crystal; symmetry; case; functional; remark; result
Ag2CuAl; Cm; Cm order with 50% unlike pairs; PBEsol+D3; doubtful: it includes the strain energy of another functional's geometry; energy of formation -0.13 eV per atom
Cd2BiI; -; nanosheet; PBE+D3(BJ); doubtful; work function 3.90 eV
TiPt2Se6; P-3m1; -; LDA; -; calculated band gap 0.00 eV
TaNbP2; P-6m2; -; PBE; -; energy of formation -1.02 eV per atom